DFT results

rutile TiO2 supercell (8 formula units) with 1 In and 1 P substituting for Ti atoms, most stable ordering identified (Cm), optimized at zero stress, undistorted rutile axes labeled so that a ≤ b by GGA-PBEsol (remark: the same calculation in r2SCAN+rVV10 missed its lab check; the cell is polar, so this may be a frozen ferroelectric's response; undoped rutile TiO2 comes out much too soft) -> soft-mode wavenumber along a 42 cm-1, polar soft-mode frequency ωSM along b 42 cm-1, soft-mode wavenumber along c 127 cm-1, a-axis soft-mode contribution normalized to the a-axis ionic dielectric constant 0.11, Δε_soft/ε_ion along b 0.11, ratio of the soft-mode dielectric strength to the ionic permittivity along c 0.47
Zr-substituted perovskite CaTiO3 (5 Zr on Ti sites per 8 formula units), one SQS supercell relaxed to zero stress, P1 symmetry, pseudocubic a ≤ b ≤ c by GGA-PBEsol (remark: the same calculation in r2SCAN+rVV10 missed its lab check; the cell is polar, so this may be a frozen ferroelectric's response) -> soft-mode wavenumber along a 193 cm-1, polar soft-mode frequency ωSM along b 73 cm-1, soft-mode wavenumber along c 176 cm-1, a-axis soft-mode contribution normalized to the a-axis ionic dielectric constant 0.32, Δε_soft/ε_ion along b 0.30, ratio of the soft-mode dielectric strength to the ionic permittivity along c 0.12
Ruddlesden-Popper phase Sr4Ti3O10, (001) film at +1% biaxial strain, space group Fmm2, the ideal Ruddlesden-Popper cell's axes a ≤ b by r2SCAN+rVV10 (remark: this method missed its lab check; functionals disagree on whether it's polar; the cell is polar, so this may be a frozen ferroelectric's response; r2SCAN+rVV10 missed a lab check of how strain shifts anatase's soft mode) -> soft-mode wavenumber along a 64 cm-1, polar soft-mode frequency ωSM along b 64 cm-1, soft-mode wavenumber along c 180 cm-1, a-axis soft-mode contribution normalized to the a-axis ionic dielectric constant 0.56, Δε_soft/ε_ion along b 0.56, ratio of the soft-mode dielectric strength to the ionic permittivity along c 0.28
rutile TiO2 with 1 Ti replaced by Al and 1 O by F in a supercell of 8 formula units, pseudomorphic (110) film on SnO2, lowest-energy arrangement identified, space group P1, parent rutile axes, a ≤ b by LDA (remark: the same calculation in r2SCAN+rVV10 missed its lab check; the cell is polar, so this may be a frozen ferroelectric's response; r2SCAN+rVV10 missed a lab check of how strain shifts anatase's soft mode; undoped rutile TiO2 comes out much too soft) -> soft-mode wavenumber along a 65 cm-1, polar soft-mode frequency ωSM along b 65 cm-1, soft-mode wavenumber along c 65 cm-1, a-axis soft-mode contribution normalized to the a-axis ionic dielectric constant 0.23, Δε_soft/ε_ion along b 0.19, ratio of the soft-mode dielectric strength to the ionic permittivity along c 0.14
Ca-substituted perovskite SrHfO3 (4 Ca on Sr sites per 8 formula units), single quasirandom supercell, fully relaxed at zero pressure, Pm phase, pseudocubic lattice parameters a ≤ b ≤ c by r2SCAN+rVV10 (remark: this method missed its lab check; the perovskite cell's tilts and polarity may come from its cation order) -> soft-mode wavenumber along a 138 cm-1, polar soft-mode frequency ωSM along b 194 cm-1, soft-mode wavenumber along c 194 cm-1, a-axis soft-mode contribution normalized to the a-axis ionic dielectric constant 0.17, Δε_soft/ε_ion along b 0.19, ratio of the soft-mode dielectric strength to the ionic permittivity along c 0.13
Ruddlesden-Popper phase Ca2ZrO4, stress-free, space group Pbca, the ideal Ruddlesden-Popper cell's axes a ≤ b by GGA-PBEsol (remark: the same calculation in r2SCAN+rVV10 missed its lab check) -> soft-mode wavenumber along a 97 cm-1, polar soft-mode frequency ωSM along b 97 cm-1, soft-mode wavenumber along c 193 cm-1, a-axis soft-mode contribution normalized to the a-axis ionic dielectric constant 0.12, Δε_soft/ε_ion along b 0.12, ratio of the soft-mode dielectric strength to the ionic permittivity along c 0.30
rocksalt MgO, (001) film coherently strained to VN, space group I4/mmm, pseudocubic axes with a ≤ b by GGA-PBEsol (remark: the same calculation in r2SCAN+rVV10 missed its lab check; r2SCAN+rVV10 missed a lab check of how strain shifts anatase's soft mode) -> soft-mode wavenumber along a 497 cm-1, polar soft-mode frequency ωSM along b 497 cm-1, soft-mode wavenumber along c 303 cm-1, a-axis soft-mode contribution normalized to the a-axis ionic dielectric constant 1, Δε_soft/ε_ion along b 1, ratio of the soft-mode dielectric strength to the ionic permittivity along c 1
perovskite SrTiO3 with 1 substitutional Mg_Ti and 1 V_O in 4 formula units, most stable configuration found, stress-free, Pm symmetry, pseudocubic setting (a ≤ b ≤ c) by GGA-PBEsol (remark: the same calculation in r2SCAN+rVV10 missed its lab check; the cell is polar, so this may be a frozen ferroelectric's response; omits the quantum motion that keeps real SrTiO3 non-polar) -> soft-mode wavenumber along a 117 cm-1, polar soft-mode frequency ωSM along b 37 cm-1, soft-mode wavenumber along c 37 cm-1, a-axis soft-mode contribution normalized to the a-axis ionic dielectric constant 0.11, Δε_soft/ε_ion along b 0.52, ratio of the soft-mode dielectric strength to the ionic permittivity along c 0.70
rutile TiO2, (110) film strained 50% of the way to the lattice of WO2, space group Imma, the ideal rutile cell's axes a ≤ b by LDA (remark: the same calculation in r2SCAN+rVV10 missed its lab check; r2SCAN+rVV10 missed a lab check of how strain shifts anatase's soft mode; undoped rutile TiO2 comes out much too soft) -> soft-mode wavenumber along a 126 cm-1, polar soft-mode frequency ωSM along b 126 cm-1, soft-mode wavenumber along c 118 cm-1, a-axis soft-mode contribution normalized to the a-axis ionic dielectric constant 0.15, Δε_soft/ε_ion along b 0.15, ratio of the soft-mode dielectric strength to the ionic permittivity along c 0.28
perovskite-type SrTiO3/BaZrO3 superlattice with (110) interfaces, (m, n) = (2, 2) cation planes, stress σ = 0, SG P2, apc ≤ bpc by r2SCAN+rVV10 (remark: this method missed its lab check; the cell is polar, so this may be a frozen ferroelectric's response; its symmetry isn't settled; omits the quantum motion that keeps real SrTiO3 non-polar) -> soft-mode wavenumber along a 131 cm-1, polar soft-mode frequency ωSM along b 38 cm-1, soft-mode wavenumber along c 131 cm-1, a-axis soft-mode contribution normalized to the a-axis ionic dielectric constant 0.16, Δε_soft/ε_ion along b 0.15, ratio of the soft-mode dielectric strength to the ionic permittivity along c 0.33
anatase polymorph of TiO2, (100) film at -0.5% biaxial strain, space group Imma, the ideal anatase cell's axes by LDA (remark: the same calculation in r2SCAN+rVV10 missed its lab check; r2SCAN+rVV10 missed a lab check of how strain shifts anatase's soft mode) -> soft-mode wavenumber along a 229 cm-1, polar soft-mode frequency ωSM along b 250 cm-1, soft-mode wavenumber along c 352 cm-1, a-axis soft-mode contribution normalized to the a-axis ionic dielectric constant 0.78, Δε_soft/ε_ion along b 0.72, ratio of the soft-mode dielectric strength to the ionic permittivity along c 1
perovskite phase of SrZrO3, biaxially strained (111) film, ε = -2%, space group P21/c, pseudo-cubic frame with a ≤ b ≤ c by r2SCAN+rVV10 (remark: this method missed its lab check; r2SCAN+rVV10 missed a lab check of how strain shifts anatase's soft mode) -> soft-mode wavenumber along a 124 cm-1, polar soft-mode frequency ωSM along b 203 cm-1, soft-mode wavenumber along c 203 cm-1, a-axis soft-mode contribution normalized to the a-axis ionic dielectric constant 0.14, Δε_soft/ε_ion along b 0.18, ratio of the soft-mode dielectric strength to the ionic permittivity along c 0.18
rutile TiO2 with 1 Ti replaced by Si in a supercell of 8 formula units, (101) layer lattice-matched to MoO2 by in-plane strain, P1 symmetry, axes labeled as in ideal rutile by LDA (remark: the same calculation in r2SCAN+rVV10 missed its lab check; the cell is polar, so this may be a frozen ferroelectric's response; r2SCAN+rVV10 missed a lab check of how strain shifts anatase's soft mode; undoped rutile TiO2 comes out much too soft) -> soft-mode wavenumber along a 91 cm-1, polar soft-mode frequency ωSM along b 53 cm-1, soft-mode wavenumber along c 111 cm-1, a-axis soft-mode contribution normalized to the a-axis ionic dielectric constant 0.12, Δε_soft/ε_ion along b 0.16, ratio of the soft-mode dielectric strength to the ionic permittivity along c 0.22
perovskite GdScO3, stress-free, space group Pnma, pseudocubic axes a ≤ b ≤ c by r2SCAN+rVV10 (remark: this method missed its lab check) -> soft-mode wavenumber along a 129 cm-1, polar soft-mode frequency ωSM along b 172 cm-1, soft-mode wavenumber along c 172 cm-1, a-axis soft-mode contribution normalized to the a-axis ionic dielectric constant 0.62, Δε_soft/ε_ion along b 0.27, ratio of the soft-mode dielectric strength to the ionic permittivity along c 0.27
Ba-substituted perovskite SrTiO3 (3 Ba on Sr sites per 4 formula units), lowest arrangement found, (001) film at +3% biaxial strain, space group Pmm2, pseudocubic axes a ≤ b by LDA (remark: the same calculation in r2SCAN+rVV10 missed its lab check; for one orientation of the dopants; the cell is polar, so this may be a frozen ferroelectric's response; r2SCAN+rVV10 missed a lab check of how strain shifts anatase's soft mode; omits the quantum motion that keeps real SrTiO3 non-polar) -> soft-mode wavenumber along a 72 cm-1, polar soft-mode frequency ωSM along b 72 cm-1, soft-mode wavenumber along c 163 cm-1, a-axis soft-mode contribution normalized to the a-axis ionic dielectric constant 0.12, Δε_soft/ε_ion along b 0.12, ratio of the soft-mode dielectric strength to the ionic permittivity along c 0.12
rutile TiO2 with 2 Al for Ti and 1 O vacancy in 16 formula units, lowest arrangement found, (101) film strained 50% of the way to the lattice of MoO2, space group P1, the ideal rutile cell's axes by r2SCAN+rVV10 (remark: this method missed its lab check; the rutile cell can't hold a distortion that may lower it; for one orientation of the dopants; the cell is polar, so this may be a frozen ferroelectric's response; r2SCAN+rVV10 missed a lab check of how strain shifts anatase's soft mode; undoped rutile TiO2 comes out much too soft) -> soft-mode wavenumber along a 77 cm-1, polar soft-mode frequency ωSM along b 77 cm-1, soft-mode wavenumber along c 77 cm-1, a-axis soft-mode contribution normalized to the a-axis ionic dielectric constant 0.20, Δε_soft/ε_ion along b 0.30, ratio of the soft-mode dielectric strength to the ionic permittivity along c 0.54
anatase-type TiO2–SnO2 superlattice with (001) stacking, 1/1 cation-plane stacking, zero stress, I-4m2, ideal anatase axes a ≤ b by LDA (remark: the same calculation in r2SCAN+rVV10 missed its lab check) -> soft-mode wavenumber along a 122 cm-1, polar soft-mode frequency ωSM along b 122 cm-1, soft-mode wavenumber along c 326 cm-1, a-axis soft-mode contribution normalized to the a-axis ionic dielectric constant 0.28, Δε_soft/ε_ion along b 0.28, ratio of the soft-mode dielectric strength to the ionic permittivity along c 0.26
perovskite BaTiO3, (111) film clamped to the lattice of SrRuO3, space group R3m, pseudocubic axes a ≤ b ≤ c by GGA-PBEsol (remark: the same calculation in r2SCAN+rVV10 missed its lab check; the cell is polar, so this may be a frozen ferroelectric's response; r2SCAN+rVV10 missed a lab check of how strain shifts anatase's soft mode) -> soft-mode wavenumber along a 177 cm-1, polar soft-mode frequency ωSM along b 177 cm-1, soft-mode wavenumber along c 177 cm-1, a-axis soft-mode contribution normalized to the a-axis ionic dielectric constant 0.17, Δε_soft/ε_ion along b 0.17, ratio of the soft-mode dielectric strength to the ionic permittivity along c 0.72
a (110) superlattice of rock-salt MgO and BeO, 1 and 1 cation planes in turn, stress-free, space group P21, pseudocubic axes a ≤ b by LDA (remark: the same calculation in r2SCAN+rVV10 missed its lab check; the rock-salt cell is probably only metastable) -> soft-mode wavenumber along a 324 cm-1, polar soft-mode frequency ωSM along b 235 cm-1, soft-mode wavenumber along c 419 cm-1, a-axis soft-mode contribution normalized to the a-axis ionic dielectric constant 0.16, Δε_soft/ε_ion along b 0.12, ratio of the soft-mode dielectric strength to the ionic permittivity along c 0.47
perovskite phase of SrHfO3, (110) film, 0% epitaxial strain, P-1 structure, pseudocubic cell with a ≤ b by LDA (remark: the same calculation in r2SCAN+rVV10 missed its lab check; r2SCAN+rVV10 missed a lab check of how strain shifts anatase's soft mode) -> soft-mode wavenumber along a 129 cm-1, polar soft-mode frequency ωSM along b 190 cm-1, soft-mode wavenumber along c 190 cm-1, a-axis soft-mode contribution normalized to the a-axis ionic dielectric constant 0.24, Δε_soft/ε_ion along b 0.20, ratio of the soft-mode dielectric strength to the ionic permittivity along c 0.20
rutile TiO2/HfO2 (110) superlattice, alternating 1 and 3 cation layers, stress-free, space group Pm, axes of the ideal rutile cell with a ≤ b by LDA (remark: the same calculation in r2SCAN+rVV10 missed its lab check; the cell is polar, so this may be a frozen ferroelectric's response; undoped rutile TiO2 comes out much too soft) -> soft-mode wavenumber along a 197 cm-1, polar soft-mode frequency ωSM along b 197 cm-1, soft-mode wavenumber along c 84 cm-1, a-axis soft-mode contribution normalized to the a-axis ionic dielectric constant 0.38, Δε_soft/ε_ion along b 0.38, ratio of the soft-mode dielectric strength to the ionic permittivity along c 0.14
perovskite phase of BaZrO3, unstressed I4/mcm structure, pseudo-cubic axes ordered a ≤ b ≤ c by r2SCAN+rVV10 (remark: this method missed its lab check; its symmetry isn't settled) -> soft-mode wavenumber along a 113 cm-1, polar soft-mode frequency ωSM along b 113 cm-1, soft-mode wavenumber along c 115 cm-1, a-axis soft-mode contribution normalized to the a-axis ionic dielectric constant 0.52, Δε_soft/ε_ion along b 0.52, ratio of the soft-mode dielectric strength to the ionic permittivity along c 0.51
Ga-doped anatase TiO2 with 2 Ga on the Ti sublattice and 2 Li at interstitial sites per 8 f.u., lowest in energy of the arrangements tried, relaxed to σij = 0, P-1 space group, indexed on the ideal anatase cell with a ≤ b by GGA-PBEsol (remark: the same calculation in r2SCAN+rVV10 missed its lab check) -> soft-mode wavenumber along a 102 cm-1, polar soft-mode frequency ωSM along b 189 cm-1, soft-mode wavenumber along c 132 cm-1, a-axis soft-mode contribution normalized to the a-axis ionic dielectric constant 0.69, Δε_soft/ε_ion along b 0.42, ratio of the soft-mode dielectric strength to the ionic permittivity along c 0.11
anatase TiO2 with 1 Be for Ti and 1 O vacancy in 12 formula units, lowest arrangement found, stress-free, space group Cm, the ideal anatase cell's axes a ≤ b by r2SCAN+rVV10 (remark: this method missed its lab check) -> soft-mode wavenumber along a 87 cm-1, polar soft-mode frequency ωSM along b 284 cm-1, soft-mode wavenumber along c 349 cm-1, a-axis soft-mode contribution normalized to the a-axis ionic dielectric constant 0.27, Δε_soft/ε_ion along b 0.10, ratio of the soft-mode dielectric strength to the ionic permittivity along c 0.32